Within r²SCAN, SrCaNi4F12 (C2/m) is found to have a magnetic moment per atom of 0.44 μB/atom.

Within PET-OMat-S+D3(BJ) (machine-learned potential), ordered HgSe0.25S0.75 (Pm) (remark: doubtful: the cell and its end members may not have kept one structure) is found to have a mixing energy relative to HgS and HgSe in the Pnma structure of 4.159 meV/atom.

the Sr2CaAu(010) surface (Pnma) (10.3 Å thick film) was studied in r²SCAN, where its surface energy γ equals 0.44 J/m2.

InGa4AlN3As3 (P3) was studied in PET-OMAD-S (machine-learned potential), where its formation energy equals -0.22 eV atom⁻¹.

Within B3PW91, CuInSiTe4 (I-4) is found to have a computed largest gap near EF of 2.235 eV and a computed energy gap between occupied and unoccupied states of 2.235 eV.

Within vdW-DF-C09, Fe3CoNi (P4mm) (remark: doubtful: it includes the strain energy of another functional's geometry) is found to have a formation energy of 0.03 eV atom⁻¹.

Within HISS, the CoPt2Ni4(100) surface (C2/m) (8.4 Å thick film) is found to have a computed band gap of 0.00 eV.

Within PET-OMat-S (machine-learned potential), Li4Ga4S4TeSe3 (P1) is found to have an aggregate shear-wave velocity VS of 2.343 km/s and a Debye temperature (elastic) of 273.4 K.

The (010) surface of GaAl3N2P2 (Cm) (3.5 Å film) was studied in r²SCAN, where its electron affinity equals 2.97 eV.

the NaAg2Cl3(110) surface (I4/mmm) (11.0 Å thick film) was studied in HISS, where its computed band gap equals 3.91 eV.

Within BEEF-vdW, ordered PbSnSe0.5Te1.5 (C2/m) (remark: doubtful) is found to have a direction-averaged hole mass mh (harmonic mean) of 0.082 m_e.

the La2Sc(10-10) surface (R32) (3.6 Å thick film) was studied in BEEF-vdW, where its E_vac − EF equals 2.92 eV.

Within MACE-MPA-0 (machine-learned potential), a neutral O vacancy (6-fold site) in Ba2PbRuO6 (I4/m) (30-atom cell, from the pure elements) is found to have a defect formation enthalpy ΔHf of 2.25 eV.

Within HSE12+SOC, the Na2ThF6(11-20) surface (P-31m) (5.6 Å thick film) is found to have a computed band gap of 8.41 eV.

Pb at the Al position in Ga2AlSb3 (P31m) (substituted fraction x = 1/6) was studied in LDA (remark: doubtful: it includes the strain energy of another functional's geometry), where its ΔE_sub equals 1.14 eV.

Within r²SCAN, Cu at the Mg position in MgAgCl3 (P-31m) (substituted fraction x = 1/6) is found to have a total spin moment per cell of 0.998 μ_B and a largest atomic spin magnetic moment of 0.560 μ_B.

the ZrTaC(110) surface (C2/m) (12.1 Å thick film) was studied in r²SCAN, where its density of states within about 0.2 eV of the Fermi energy equals 0.669 states/eV per atom.

A (110) film of PdAuIn2 (about 12 Å thick, with Ag for the outermost In) was studied in r²SCAN, where its density of states within about 0.2 eV of the Fermi energy equals 0.286 states/eV per atom.

Within r²SCAN, a neutral In monovacancy in MgInGaO4 (Imma) (28-atom simulation cell) is found to have an average outward breathing displacement of the defect's nearest neighbours of 0.078 Å and a greatest distance moved by any host atom of 0.153 Å.

Within HSE06, the Au4Ag5In(100) surface (C2/m) (7.2 Å thick film) is found to have an E_vac − EF of 4.26 eV.

An atomically thin sheet of Sr2ZnO2I2 (I4/mmm) (number of layers: 1) was studied in EV93, where its CBM effective mass equals 0.42 m_e.

A neutral Ta vacancy in Ta4IrCo (P4/mcc) (24-atom cell, from the pure elements) was studied in HSE06 (remark: doubtful: it includes the strain energy of another functional's geometry), where its defect formation enthalpy ΔHf equals 3.82 eV.

Within vdW-DF-cx, ScNiPt4 (Cmmm) (remark: doubtful: it includes the strain energy of another functional's geometry) is found to have a formation energy of -0.48 eV atom⁻¹.

Within r²SCAN, a neutral La monovacancy (next to 1 La, 12 Ni and 3 Y) in La3YNi8 (Cm) (36-atom simulation cell) is found to have a density of states within about 0.4 eV of the Fermi energy of 0.678 states/eV per atom.